Computed values

Within AMSET in r2SCAN with spin-orbit coupling, trigonal Tm₂O₂S (P3̄m1, no. 164) is found to have a Seebeck coefficient with 10¹⁹ holes per cm³ at 300 K by AMSET of 314 μV/K.
Within AMSET in r2SCAN, trigonal Sm₂O₂S (P3̄m1, no. 164) (temperature: 300, carriers: holes, doping: 19) is found to have a Seebeck coefficient with 10¹⁹ holes per cm³ at 300 K by AMSET of 378 μV/K.
monoclinic Ra₂PbB₂O₆ (C2/m, no. 12) (temperature: 300, carriers: holes, doping: 19) was studied in AMSET in r2SCAN with spin-orbit coupling, where its Seebeck coefficient with 10¹⁹ holes per cm³ at 300 K by AMSET equals 388 μV/K.
r-BS (R-3m) (temperature: 300, carriers: holes, doping: 19) was studied in AMSET in r2SCAN, where its Seebeck coefficient with 10¹⁹ holes per cm³ at 300 K by AMSET equals 301 μV/K.
rhombohedral SnCaTe₂ (R3̄m, no. 166) (temperature: 300, carriers: holes, doping: 19) was studied in AMSET in r2SCAN with spin-orbit coupling, where its Seebeck coefficient with 10¹⁹ holes per cm³ at 300 K by AMSET equals 125 μV/K.
rhombohedral Sc₂GeI₂ (R3̄m, no. 166) was studied in AMSET (r2SCAN's bands fitted to HSE06's, with spin-orbit coupling), where its Seebeck coefficient with 10¹⁹ holes per cm³ at 300 K by AMSET equals 236 μV/K, its rate at which polar phonons scatter holes in the pure crystal at 300 K equals 29.3 per ps and its share of polar phonons in the pure crystal's scattering of holes at 300 K equals 82 %.
Within AMSET without the carriers' screening of phonons (r2SCAN's bands fitted to HSE06's, with spin-orbit coupling), Sr3BiN (Pm-3m) is found to have a Seebeck coefficient with 10¹⁹ holes per cm³ at 300 K by AMSET of 130 μV/K, a conductivity with 10¹⁹ holes per cm³ at 300 K by AMSET of 223 S/cm, a rate at which polar phonons scatter holes in the pure crystal at 300 K of 45.7 per ps and a share of polar phonons in the pure crystal's scattering of holes at 300 K of 99 %.
Within AMSET (r2SCAN's bands fitted to HSE06's, with spin-orbit coupling), orthorhombic CuY₂KS₄ (Cmcm, no. 63) (temperature: 300, bands: hse06, carriers: holes, doping: 19) is found to have a Seebeck coefficient with 10¹⁹ holes per cm³ at 300 K by AMSET of 288 μV/K.